DFT results

MACE-MPA-0+D3(BJ) (machine-learned potential) run on BaCaZnBiAs (space group Cmc21) finished: elastic Debye temperature = 202.1 K
DFT (PBEsol) run on tetragonal PtIr2Zr (space group P4/mmm) finished: elastic Debye temperature = 405.1 K
DFT (PBEsol) run on tetragonal AlHg2NaS4 (space group I-42m) finished: elastic Debye temperature = 198.7 K
DFT (PBEsol) run on monoclinic AuNaSe2 (space group C2/m) finished: elastic Debye temperature = 163.2 K
DFT (PBEsol) run on MoSn3S6Se2 (space group C2/m) finished: elastic Debye temperature = 243.7 K
DFT (PBEsol) run on orthorhombic indium niobate (space group Cmcm) finished: elastic Debye temperature = 350.5 K
DFT (PBEsol) run on tetragonal MgSrBa2 (space group P4/mmm) finished: elastic Debye temperature = 141.9 K
DFT (PBEsol) run on BiGaWO6 (space group P312) finished: elastic Debye temperature = 392.9 K
DFT (PBEsol) run on In7AsSb6 (space group R3m) finished: elastic Debye temperature = 198.0 K
DFT (PBEsol) run on rhombohedral SnHfLaNaO6 (space group R3) finished: elastic Debye temperature = 432.9 K
DFT (PBEsol) run on orthorhombic ordered In0.5Al0.5BAs2 (space group Pmm2) finished: elastic Debye temperature = 399.0 K
DFT (PBEsol) run on MgZnHfTiN4 (space group P2/m) finished: elastic Debye temperature = 602.7 K
DFT (PBEsol) run on Ca2Ga4SO7 (space group R3m) finished: elastic Debye temperature = 365.7 K
DFT (PBEsol) run on tetragonal IrRuSc2 (space group P4/mmm) finished: elastic Debye temperature = 364.9 K
DFT (PBEsol) run on orthorhombic CuRu7 (space group Cmm2) finished: elastic Debye temperature = 501.3 K
DFT (PBEsol) run on Sc2NbZn (space group P4/mmm) finished: elastic Debye temperature = 339.0 K